DFT results

| formula | space group | case | theory | result |
|---|---|---|---|---|
| SrSi2 | P-3m1 | - | DFT-PBEsol | mean density of states in a window of roughly ±0.2 eV centred on EF 0.231 states/eV per atom; mean magnitude of the group velocity on the Fermi surface 6.232 10⁵ m/s; Hill-averaged shear modulus GH 34.97 GPa; VRH-averaged elastic modulus E 87.62 GPa; C11 130.5 GPa; C12 49.98 GPa |
| Cl2Sb2ScTa | P2/m, monoclinic | at 4 GPa | DFT (LDA) | mean density of states in a window of roughly ±0.2 eV centred on EF 0.506 states/eV per atom |
| Si2TaTi | Cmmm, orthorhombic | +1.6% biaxial strain in the (010) plane, other dimensions held | DFT-PBEsol | mean density of states in a window of roughly ±0.2 eV centred on EF 0.532 states/eV per atom |
| CrTe2 | - | two-dimensional crystal, +1.6% uniaxial strain along a shortest lattice vector, other dimensions held | DFT-PBEsol | mean density of states in a window of roughly ±0.2 eV centred on EF 0.630 states/eV per atom; spin polarization near the Fermi level 70.62 %; largest on-site spin moment 2.470 Bohr magnetons; energy relative to the unstrained structure 1.043 meV/atom; 2D uniaxial stress σ (positive in tension) 0.754 N/m |
| orthorhombic PtSi | Pnma, orthorhombic | +2% biaxial strain in the (001) plane | DFT-PBE | mean density of states in a window of roughly ±0.2 eV centred on EF 0.241 states/eV per atom; energy relative to the unstrained structure 9.381 meV/atom; direction-averaged in-plane stress σip (positive for tension) 4.715 GPa |
| S2SnTe2Ti | Pm, monoclinic | on the lattice of SnGeS2Te2 | PBE+D3(BJ) | mean density of states in a window of roughly ±0.2 eV centred on EF 0.465 states/eV per atom |
| Co4FeNi3 | P-4m2, tetragonal | - | DFT-PBE | mean density of states in a window of roughly ±0.2 eV centred on EF 0.813 states/eV per atom; spin polarization near the Fermi level -64.07 %; largest on-site spin moment 2.675 Bohr magnetons |
| O3V2 | R-3m, rhombohedral | - | r2SCAN+rVV10 | mean density of states in a window of roughly ±0.2 eV centred on EF 0.426 states/eV per atom |
| CaTaPd4P4 | C2/m | - | revTPSS | mean density of states in a window of roughly ±0.2 eV centred on EF 0.236 states/eV per atom |
| ReS3SeTi | - | two-dimensional crystal | DFT-PBE | mean density of states in a window of roughly ±0.2 eV centred on EF 0.317 states/eV per atom |
| Au2Cu | P-3m1, trigonal | -0.75% biaxial strain in the (0001) plane | DFT-PBE | mean density of states in a window of roughly ±0.2 eV centred on EF 0.291 states/eV per atom; mean magnitude of the group velocity on the Fermi surface 11.42 10⁵ m/s; energy relative to the unstrained structure 1.321 meV/atom |
| NbWGe2Si2 | Cm | +1% biaxial strain in the (001) plane | DFT (r2SCAN) | mean density of states in a window of roughly ±0.2 eV centred on EF 0.248 states/eV per atom |
| TiTa2Nb2Ru5 | P4/mmm | at 2.5 GPa | DFT-PBE | mean density of states in a window of roughly ±0.2 eV centred on EF 0.913 states/eV per atom |
| Cd2Li2NP | R3m, rhombohedral | +4.5% shear strain between [0001] and [11-20] | DFT-PBEsol | mean density of states in a window of roughly ±0.2 eV centred on EF 0.055 states/eV per atom; energy relative to the unstrained structure 4.147 meV/atom; shearing stress 1.917 GPa |
| Ag3Ga3Sn2 | Pmm2, orthorhombic | - | PBEsol+D3(BJ) | mean density of states in a window of roughly ±0.2 eV centred on EF 0.396 states/eV per atom |
| BaO6Pt3 | Cmmm, orthorhombic | - | vdW-DF | mean density of states in a window of roughly ±0.2 eV centred on EF 0.381 states/eV per atom |